Cl6H8N2Pt (space group Fm-3m); r²SCAN+rVV10; electrons per atom (filled shells, Cl 3p): 5.4; band centre from the valence band top (filled shells, Cl 3p): -1.68 eV
BaSrCuO3 (space group C2/m); r2SCAN; distance to the next valence band of its spin: 0.00 eV
Au2Pd2Sc3 (space group C2/m); r2SCAN; width of hyperbolic range: 0.00 eV; mean interband ε2 from 800 to 2500 nm: 37
CdI6In2Pb (space group R3); r²SCAN+rVV10; electrons per atom (filled shells, Pb 6s): 2.0; band centre from the valence band top (filled shells, Pb 6s): -7.30 eV; electrons per atom (filled shells, Pb 6p): 1.6; electrons per atom (filled shells, Cd 4d): 10; band centre from the valence band top (filled shells, Cd 4d): -8.39 eV; electrons per atom (filled shells, In 5s): 2.0
In9Ni2 (space group P2/m); r2SCAN; mean Bader basin volume (Ni): 14.8 Å³; mean Bader basin volume (In): 24.6 Å³
Br2CsGeI (space group P4/mmm); r²SCAN+rVV10; mean Bader basin volume (Cs): 39.7 Å³; mean Bader basin volume (Ge): 17.5 Å³; mean Bader basin volume (I): 45.3 Å³; mean Bader basin volume (Br): 37.9 Å³
Cs2Ag2US4 (space group C2/m); r²SCAN+rVV10; nearest neighbours (Ag–S): 2.52 Å; nearest neighbours (U–S): 2.72 Å; nearest neighbours (Cs–S): 3.51 Å
CaCrP2O7 (space group P-1); HSE06; computed band gap: 4.67 eV
PdSe2Zr (space group P21/c); r²SCAN+rVV10; formation energy: -1.06 eV/atom
alpha-OsP4 (space group P21/c), 189Os Mössbauer spectrum; r2SCAN; isomer shift against a source of ¹⁸⁹Ir (Os): 0.39 mm/s
Cr2F8Mn (space group I-42m); r²SCAN + SOC; orbital moments (spins along c, Cr): -0.029 μB; orbital moments (spins along a, Cr): -0.026 μB
Co5V3 (space group Cmmm); r2SCAN; magnetisation: 0.59 T; spin polarisation at Fermi level: 61 %